{"compound": "cubic Fr2HgSe", "space_group": "Fm-3m", "method": "r²SCAN+SOC", "valence spin splitting [meV]": 0.00, "valence spin splitting coefficient α [eV Å]": 0.00, "conduction spin splitting [meV]": 0.00, "conduction spin splitting coefficient α [eV Å]": 0.00}
{"compound": "trigonal Ac2O2S", "space_group": "P-3m1", "method": "r²SCAN", "mean electron effective mass [electron masses]": 0.48}
{"compound": "V3SiC", "space_group": "Cmcm", "method": "r²SCAN", "colour CIELAB (L*)": 78, "colour CIELAB (a*)": 2, "colour CIELAB (b*)": 5, "colour CIELAB (C*)": 6}
{"compound": "hexagonal Y2Cu2SnSi", "space_group": "P-6m2", "method": "r²SCAN", "plasma frequency [eV]": 2.91, "rms Fermi velocity [×10⁵ m/s]": 4.45, "resistivity times mean free path [×10⁻¹⁶ Ω m²]": 30.1, "lowest plasma frequency [eV]": 1.66, "highest plasma frequency [eV]": 3.36, "resistivity times mean free path along best axis [×10⁻¹⁶ Ω m²]": 22.3}